Simulation summary

Formula	System	Theory	Remark	Result
amorphous Al2O3 with 7.2 OH per nm²	reaction O-H* + Ru(C6H6)(chd) → O-Ru(C6H6)(chd·H)* (Ru(C6H6)(chd) = (benzene)(1,3-cyclohexadiene)ruthenium), 1.11 nm² cell, gas at 10 Pa	transition-state theory on optB88-vdW//r2SCAN+rVV10	r2SCAN+rVV10 missed its lab check on sticking probabilities; a lower path may exist; includes a surface proton's move; one patch of a glass that a learned potential made; other bonds change too; the product can fall back, so it assumes a further step that takes 1 s; the slab has a lower form	log10 of the net rate per site in s⁻¹, ignoring competing reactions (150 °C) -1.1; log10 of the net rate per site in s⁻¹, ignoring competing reactions (250 °C) -3.8; log10 of the net rate per site in s⁻¹, ignoring competing reactions (350 °C) -5.6; log10 of the net rate per site in s⁻¹, ignoring competing reactions (450 °C) -7.0
bare Cu(111)	reaction [C4H9S]* + Ru(tmm)(CO)3 → [C4H9S]Ru(tmm)(CO)2* + CO (Ru(tmm)(CO)3 = tricarbonyl(trimethylenemethane)ruthenium) at a full inhibitor layer of butanethiol (bound by BuSH → C4H9S* + ½ H2; 6.1 per nm²), less one molecule per cell,, 1.48 nm² cell, gas at 10 Pa	transition-state theory on optB88-vdW//r2SCAN+rVV10	not checked against measurements; a higher saddle may lie on the way; from a constrained structure, not a true saddle; with estimated vibrations	log10 of the net rate per site in s⁻¹, ignoring competing reactions (150 °C) -27.5; log10 of the net rate per site in s⁻¹, ignoring competing reactions (250 °C) -22.4; log10 of the net rate per site in s⁻¹, ignoring competing reactions (350 °C) -19.0
methylated amorphous SiO2 (a model of SiOCH), with 2.8 Si-CH3 and 1.4 OH per nm²	reaction Ru(acac)2(CO)2 → Ru(acac)2(CO)* + CO (Ru(acac)2(CO)2 = bis(acetylacetonato)dicarbonylruthenium) at a full inhibitor layer of acetic acid (bound by AcOH + OH* → C2H3O2* + H2O; 0.7 per nm²), 1.45 nm² cell	r2SCAN+rVV10	not checked against measurements; crowded by its periodic images; one patch of a glass that a learned potential made; the slab may have a lower form	activation barrier (from the adsorbed state) 2.25 eV
amorphous HfO2 with 6.7 OH per 100 Å² of surface	reaction O-[C3H9Si]* + GaMe3 → O-GaMe2* + [C3H9Si]Me (GaMe3 = trimethylgallium) at a full inhibitor layer of (dimethylamino)trimethylsilane (bound by SiMe3(NMe2) + H* → SiC3H9* + C2H7N; 2.5 per nm²), 1.19 nm² of surface per supercell	r2SCAN+rVV10	one patch of a glass that a learned potential made	reacting Si-C distance at the transition state 2.25 Å; reacting Ga-O distance at the transition state 1.98 Å; reacting Si-O distance at the transition state 1.93 Å; reacting Ga-C distance at the transition state 2.13 Å
clean Ru(0001)	reaction RuO4 → RuO3* + O* at a full inhibitor layer of 1-octanethiol (bound by OctSH → C8H17S* + ½ H2; 5.7 per nm²), less one molecule per cell,, at a gas pressure of 10 Pa, in a 1.57 nm² simulation cell	transition-state theory on rev-vdW-DF2//r2SCAN+rVV10	not checked against measurements; from a constrained structure, not a true saddle; its electronic state is in doubt; the reference layer relaxed to a lower form; with estimated vibrations	log10 of the forward rate per site in s⁻¹, ignoring the reverse reaction (250 °C) 4.3
AlN(0001), with NH2 on three in four of the top Al atoms and NH3 on the rest, carrying the product of Mo(MeCp)(CO)2(NO) → Mo(MeCp)(CO)(NO)* + CO	reaction Mo(MeCp)(CO)(NO)* + H2 → Mo(MeCp)(CO)(NO)(H2) (which leaves the surface), 1.00 nm² cell, gas at 10 Pa	transition-state theory on rev-vdW-DF2//r2SCAN+rVV10	not checked against measurements; the polar slab has an unscreened field	log10 of the net rate per site in s⁻¹, ignoring competing reactions (150 °C) -6.0; log10 of the net rate per site in s⁻¹, ignoring competing reactions (250 °C) -4.2; log10 of the net rate per site in s⁻¹, ignoring competing reactions (350 °C) -2.9; log10 of the net rate per site in s⁻¹, ignoring competing reactions (450 °C) -2.0
TiN(111), with a full layer of NH in the places of the next N	reaction N-H* + RuCp2 → N-Ru(C5H5)* + CpH (RuCp2 = bis(cyclopentadienyl)ruthenium), 0.93 nm² cell	optB88-vdW//r2SCAN+rVV10	r2SCAN+rVV10 missed its lab check on barriers	activation barrier (from the adsorbed state) 2.98 eV; transition-state energy (relative to the separated reactants) 2.27 eV
amorphous MoO3 with 4.1 × 10¹⁴ OH/cm² (model of Mo native oxide)	reaction [C5H4N]H* + HfCl4 → [C5H4N]HfCl3* + HCl at a full inhibitor layer of pyridine (bound by pyridine → C5H4N* + H*; 2.0 per nm²), less one molecule per cell,, 1.46 nm² of surface per supercell	r2SCAN+rVV10	not checked against measurements; one patch of a glass that a learned potential made	reaction energy (from the separated reactants to the adsorbed products) 0.26 eV